First-principles data

Q: What does PBEsol give for a (100)-oriented AlIn₂Sb₃ surface in Pmmn, No. 59 (slab thickness = 7.5 Å)?
A: The surface energy is 0.54 J m⁻².

Task: estimate the PET-OMat-S (machine-learned potential) result for a (100)-oriented HgS surface in Pmmn, No. 59 (slab thickness = 6.3 Å).
Answer: surface energy 0.16 J m⁻²

Task: estimate the r²SCAN+rVV10 result for a (100)-oriented Sn₂Pb₃S₅ surface in C2/m, No. 12 (slab thickness = 10.6 Å) (remark: doubtful: it includes the strain energy of another functional's geometry).
Answer: surface energy 0.60 J m⁻²

Task: estimate the SOGGA result for a (112̄0)-oriented Sn₂CaTe₃ surface in P3̄m1, No. 164 (slab thickness = 8.9 Å) (remark: doubtful: it includes the strain energy of another functional's geometry).
Answer: surface energy 0.42 J m⁻²

Q: What does PET-OMat-S (machine-learned potential) give for a (110)-oriented NiPt₂CoFe₂ surface in P4mm, No. 99 (slab thickness = 7.5 Å)?
A: The surface energy is 2.16 J m⁻².

Task: estimate the PBEsol result for a (100)-oriented PdRb₂H₄ surface in I4/mmm, No. 139 (slab thickness = 15.0 Å).
Answer: surface energy 0.22 J m⁻²

Task: estimate the PBEsol result for a (101̄0)-oriented NiAs-type CoS surface in P6₃/mmc, No. 194 (slab thickness = 14.3 Å).
Answer: surface energy 0.66 J m⁻²

Task: estimate the r2SCAN result for the (10-11) surface of Ta6Zn7 in R-3m (12.8 Å film).
Answer: surface energy 2.59 J m⁻²

Q: What does PBEsol give for a (112̄0)-oriented Al₅Ga surface in P6̄m2, No. 187 (slab thickness = 4.3 Å)?
A: The surface energy is 1.03 J m⁻².

Task: estimate the r²SCAN+rVV10 result for a (112̄0)-oriented Ga₄CuNi₂Y surface in R3̄m, No. 166 (slab thickness = 8.1 Å).
Answer: surface energy 1.49 J m⁻²

Task: estimate the HSE06 result for a (110)-oriented Ga₂SiSe surface in I4̄2d, No. 122 (slab thickness = 6.0 Å).
Answer: surface energy 0.72 J m⁻²

Task: estimate the PET-OMat-S (machine-learned potential) result for the (100) surface of Mn3Si in Pmmn (4.1 Å film).
Answer: surface energy 1.84 J m⁻²

Task: estimate the PET-OMat-S (machine-learned potential) result for a (101̄0)-oriented Al₃CoTa₂ surface in P6₃/mmc, No. 194 (slab thickness = 4.4 Å).
Answer: surface energy 1.91 J m⁻²

Q: What does PET-OMAD-S (machine-learned potential) give for a (101̄1)-oriented Hf₃Sc₂N₄ surface in P3̄m1, No. 164 (slab thickness = 5.4 Å)?
A: The surface energy is 2.29 J m⁻².

Q: What does r2SCAN give for the (11-20) surface of Hf3ZrC2N2 in R3m (4.8 Å film)?
A: The surface energy is 3.54 J m⁻².

Task: estimate the r²SCAN+rVV10 result for the (010) surface of Sr2Sc2O5 in C2/m (6.2 Å film).
Answer: surface energy 1.20 J m⁻²